DFT results

When the gas-phase dissociative electron attachment e⁻ + AlCl(NHMe) → AlCl + NHMe⁻ is calculated with r2SCAN-D4//ωB97X-D3(BJ) (remark: not checked against measurements), the thermochemical threshold energy at 0 K is 2.05 eV.
When electron-impact dissociative attachment of MoCl5(NCO) gas forming MoCl4(NCO) and Cl⁻ is calculated with PBE0-D3(BJ)//ωB97X-D3(BJ) (remark: not checked against measurements), the thermochemical threshold energy at 0 K is -2.11 eV.
When the gas-phase dissociative electron attachment e⁻ + SiH3(NH2) → SiH3 + NH2⁻ is calculated with PBE0-D3(BJ)//ωB97X-D3(BJ) (remark: not checked against measurements), the thermochemical threshold energy at 0 K is 3.63 eV.
When the gas-phase dissociative electron attachment e⁻ + TiMeF → TiMe + F⁻ is calculated with r2SCAN-D4//ωB97X-D3(BJ) (remark: not checked against measurements), the thermochemical threshold energy at 0 K is 3.11 eV.